Simulation summary

(100) monoclinic PbCaI$_4$ surface (space group C2/m) / r²SCAN+rVV10 / semilocal electron affinity 3.27 eV / semilocal ionisation energy 6.25 eV
(10-14) rhombohedral InNaO$_2$ surface (space group R-3m) / r²SCAN+rVV10 / semilocal electron affinity 2.85 eV / semilocal ionisation energy 5.54 eV
(100) orthorhombic InYN$_2$ surface (space group Pmma) / r²SCAN / semilocal electron affinity 3.39 eV / semilocal ionisation energy 4.22 eV
(001) orthorhombic ZrCaO$_3$ surface (space group Cmcm) / r²SCAN+rVV10 (remark: from the mean of two faces 0.8 eV apart; about 1.3 eV more on a face of like energy; the crystal distorts in a learned potential) / semilocal electron affinity 1.18 eV / semilocal ionisation energy 5.35 eV
(21-34) rhombohedral AlSc$_3$O$_6$ surface (space group R-3) / r²SCAN / semilocal electron affinity 1.29 eV / semilocal ionisation energy 6.29 eV
rhombohedral KDyTe2(10-14) surface (space group No. 166) / r²SCAN+rVV10 (remark: 4f levels left out) / semilocal electron affinity 3.22 eV / semilocal ionisation energy 4.62 eV
(010) monoclinic NbNpO$_4$ surface (space group C2/c) / r²SCAN / semilocal electron affinity 3.30 eV / semilocal ionisation energy 4.06 eV
(100) β-GaNaO$_2$ surface / r²SCAN / semilocal electron affinity 2.89 eV / semilocal ionisation energy 6.45 eV
(01-18) CuPt-ordered Ga$_{0.5}$Al$_{0.5}$As surface (space group R3m) / r²SCAN+rVV10 / semilocal electron affinity 4.00 eV / semilocal ionisation energy 5.37 eV
Cu2InAlTe4 (space group I-4), (110) surface / r²SCAN+rVV10 / semilocal electron affinity 3.75 eV / semilocal ionisation energy 4.91 eV
Ni4TiGeO8 (space group F-43m), (100) surface / r²SCAN+U+rVV10 (remark: about 0.8 eV less on a face of like energy) / semilocal electron affinity 4.31 eV / semilocal ionisation energy 7.43 eV
(010) monoclinic RaBeAsO$_4$F surface (space group Cc) / r²SCAN+rVV10 / semilocal electron affinity 2.45 eV / semilocal ionisation energy 7.69 eV